Simulation summary

At the LAK on r2SCAN geometries level, a Zn atom (bonded to 4 O at 1.88 to 2.08 Å) in amorphous InGaZnO_x (In/Ga/Zn molar ratio 1/1/4) (defect-free, melt-quenched sample 4) (remark: such values missed their lab check; a learned potential made the glass) shows a ⁶⁷Zn quadrupole coupling C_Q (eQV_zz/h) of 33.4 MHz.

At the LAK on r2SCAN geometries level, a Zn atom (bonded to 4 O; 3.17 Å from the defect) at an O vacancy (charge +2; the missing O was bonded to 2 In and 2 Zn; nearest metals Zn at 2.0 Å, In at 2.2 Å, In at 2.5 Å, Zn at 2.6 Å and Ga at 3.1 Å) in a-InGaZnO4 (remark: such values missed their lab check; a learned potential made the glass; includes a lasting rearrangement of the glass) shows a ⁶⁷Zn quadrupole coupling C_Q (eQV_zz/h) of -32.4 MHz.

At the r2SCAN meta-GGA level, a Zn atom (with a share of the trapped electrons; neighbours O at 2.00, 2.03 and 2.10 Å; nearest metal Zn at 2.52 Å; 2.41 Å from the defect) at interstitial H (charge -1; as a hydroxyl; nearest metals Zn at 2.2 Å, Zn at 2.4 Å, Zn at 2.4 Å, Zn at 2.4 Å and Zn at 2.4 Å) in amorphous ternary oxide containing indium and zinc in a mole ratio of 1 to 3 (remark: such values missed their lab check; a learned potential made the glass; it may ionize in a larger cell; metals trap two of the electrons, and in HSE06 such forms are almost never as stable as charge +1) shows a ⁶⁷Zn quadrupole coupling C_Q (eQV_zz/h) of -13.9 MHz and a η (EFG) of 0.89.

At the r2SCAN meta-GGA level, a Zn atom (bonded to 4 O; 3.59 Å from the defect) at interstitial H (charge +1; as a hydroxyl; nearest metals Zn at 2.3 Å, Zn at 2.5 Å, Ga at 2.5 Å, In at 2.9 Å and Ga at 3.0 Å) in amorphous InGaZnO_x (In/Ga/Zn molar ratio 1/1/2) (remark: such values missed their lab check; a learned potential made the glass; the sign means little, as η is near 1) shows a ⁶⁷Zn quadrupole coupling C_Q (eQV_zz/h) of -23.0 MHz and a η (EFG) of 0.99.

According to LAK on r2SCAN geometries, a Zn atom (bonded to 4 O at 1.90 to 2.16 Å) in amorphous InGaZnO_x (In/Ga/Zn molar ratio 2/1/1) (defect-free, melt-quenched sample 5) (remark: such values missed their lab check; a learned potential made the glass) has a ⁶⁷Zn quadrupole coupling C_Q (eQV_zz/h) of -26.6 MHz.

According to LAK on r2SCAN geometries, a Zn atom (bonded to 4 O at 1.90 to 2.23 Å) in amorphous InGaZnO_x (In/Ga/Zn molar ratio 4/2/3) (defect-free, melt-quenched sample 6) (remark: such values missed their lab check; a learned potential made the glass) has a ⁶⁷Zn quadrupole coupling C_Q (eQV_zz/h) of 31.5 MHz.

According to r2SCAN meta-GGA, a Zn atom (bonded to 4 O; 2.69 Å from the defect) (the lower in coupling of 2 such) at interstitial H (charge -1; as H on metal; nearest metals Zn at 1.6 Å, Zn at 1.7 Å, Zn at 2.7 Å, Zn at 2.7 Å and Zn at 2.8 Å) in amorphous ternary oxide containing indium and zinc in a mole ratio of 1 to 5 (remark: such values missed their lab check; a learned potential made the glass; usually not the lowest form at this charge) has a ⁶⁷Zn quadrupole coupling C_Q (eQV_zz/h) of -15.8 MHz and a η (EFG) of 0.77.

At the LAK on r2SCAN geometries level, a Zn atom (bonded to 4 O; 2.78 Å from the defect) at interstitial H (charge +1; as a hydroxyl; nearest metals Zn at 2.6 Å, Zn at 2.7 Å, Zn at 2.8 Å, Zn at 3.0 Å and Zn at 3.0 Å) in amorphous ternary oxide containing gallium and zinc in a mole ratio of 1 to 5 (remark: such values missed their lab check; a learned potential made the glass; includes a lasting rearrangement of the glass; the sign means little, as η is near 1) shows a ⁶⁷Zn quadrupole coupling C_Q (eQV_zz/h) of 23.6 MHz.